Formula; Space group; Case; Theory; Remark; Total spin moment m_s of the cell [Bohr magnetons]; Largest local magnetic moment (spin contribution) [Bohr magnetons]
Ge3N4; I-43d, No. 220; v_N (q = 0), cell size N_atoms = 28; PBE0; doubtful; 0.250; 0.031
Hf2Si3C5; P3m1, No. 156; P_C (site 5 of 5), site fraction 1/15; AM05; doubtful: the moment doesn't fit the electron count, so bands are partly filled on this k-mesh; 0.746; 0.069